DFT results

[r²SCAN+rVV10] m-Hf0.5Zr0.5O2 (-111) slab in vacuum (P21/c, 5 cation layers), Hf and Zr on alternate atomic planes, top and bottom surfaces each with 1 × (2 F in place of one O) per 44 Å² cell (remark: not checked against measurements): surface stress along the cell's 6.73 Å edge (positive if tensile) = 2.98 N/m, surface stress perpendicular to the cell's 6.73 Å edge (positive if tensile) = 3.33 N/m, magnitude of the shear surface stress along the cell's 6.73 Å edge = 0.41 N/m
[optB88-vdW//PBE0-D3(BJ)] gas-phase reaction Sc(Me-amd)Cp2 → ScCp2 + Me-amd, Me-amd: N,N'-dimethylacetamidinate (remark: not checked against measurements): reaction enthalpy at 298 K = 429.9 kJ/mol
[B2GP-PLYP-D3(BJ)//ωB97X-D3(BJ)] gas-phase La(OH)2⁺ production via e⁻ + La(OH)3 → La(OH)2⁺ + OH + 2e⁻ (remark: not checked against measurements): thermochemical threshold energy at 0 K = 10.15 eV
[r²SCAN+rVV10] H2O on 1 ML CH3-capped Si(111) (one CH3 atop each top Si), associative (non-dissociative) adsorption at 0.87 nm⁻² (remark: not checked against measurements): adsorption energy (negative if bound) = -0.13 eV
[r²SCAN+rVV10] amorphous Si2N2O with 1.7 NH2, 3.4 OH and 3.4 NH per nm², etch step (*NH)2(*O)Si(OH) + HF(g) → (*NH)2SiF(OH) + *OH (HF breaking the Si-O back bond, with a neighbouring group of the surface as the proton's relay), at the Si that starts bonded to O at 1.62, O at 1.66, N at 1.70 and N at 1.73 Å, whose 1.66 Å bond breaks, 1.18 nm² cell (remark: one patch of a glass that a learned potential made; one site of one small amorphous model; the surface is metastable, as it has a lower form): highest occupied level of the slab (before the step, relative to vacuum) = -5.58 eV, lowest unoccupied level of the slab (before the step, relative to vacuum) = -1.14 eV
[r2SCAN] GaN, pair made of In at the Ga position and a vacant N site, q = +1 (remark: the vacancy's electrons may be shared out unevenly): Bader charge of N (mean over 2 atoms 3.7 Å from the defect's centre) = -1.60 e, Bader charge of N (mean over 2 atoms 3.9 Å from the defect's centre) = -1.60 e
[HSE06 on r²SCAN geometries] amorphous oxide with a metal composition of In:Ga:Zn = 5:1:6, In atom (with a share of the trapped electrons; neighbours O at 2.10, 2.12 and 2.15 Å; nearest metal Zn at 2.91 Å; 3.0 Å from the defect) at interstitial H (charge -1; as a hydroxyl; nearest metals In at 2.5 Å, In at 2.6 Å, Zn at 2.6 Å, Zn at 2.7 Å and In at 2.9 Å) (remark: such values missed their lab check, which had only other elements; a learned potential made the glass; it may ionize in a larger cell; metals trap two of the electrons, and in HSE06 such forms are almost never as stable as charge +1; includes a lasting rearrangement of the glass): quadrupole coupling C_Q of ¹¹⁵In = 324 MHz, field-gradient asymmetry η = 0.33
[r²SCAN+rVV10] Al- and Nb-codoped o-HfO2 (Pca2₁), Al at 3.12% and Nb at 3.12% of the cation sublattice, stress-free, Hf30AlNbO64 SQS supercell, one configuration (remark: not checked against measurements): mean optical permittivity = 4.76
[HSE06] N-for-O substitution in amorphous In-Ga oxide with 1 In to every 2 Ga, O site, defect-free cell: d(O–Ga) = 1.85, 2.21 Å, d(O–In) = 2.12, 2.19 Å (remark: a learned potential made the glass; not checked against measurements, and a related check on crystals missed; the RPA puts such levels lower in energy; one site in one model): transition level below conduction band (+1/-1) = 1.43 eV
[transition-state theory on CCSD(T)//PBE0-D3(BJ)] gas-phase reaction TiCl3(OtBu) → TiCl3(OH) + Me2C=CH2 (remark: not checked against measurements): log10 of the high-pressure rate constant in s⁻¹ (200 °C) = -5.3, log10 of the high-pressure rate constant in s⁻¹ (300 °C) = -1.9, log10 of the high-pressure rate constant in s⁻¹ (400 °C) = 0.4
[HISS] H interstitial at the SiO2/Si0.75Ge0.25(110) interface (Si0.75Ge0.25 strained to Si), d = 5.2 Å from interface 2 into a-SiO2, bonding: 1 O (q = +1), 1 Si (q = -1) (remark: one site in one model; a metastable level in HSE06; the same calculation in HSE06 missed its lab check): transition level above valence band of Si0.75Ge0.25 (0/-1) = 0.70 eV
[harmonic transition-state theory on RPBE//rev-vdW-DF2] surface step MoCl4* + Si* ⟶ MoCl3* + SiCl* on Mo3Si(110) terminated by Si: log10 of the forward rate constant in s⁻¹ (200 °C, per site at unit coverages) = 8.6, log10 of the forward rate constant in s⁻¹ (300 °C, per site at unit coverages) = 9.4, log10 of the forward rate constant in s⁻¹ (400 °C, per site at unit coverages) = 9.9, log10 of the backward rate constant in s⁻¹ (300 °C, per site at unit coverages) = 3.9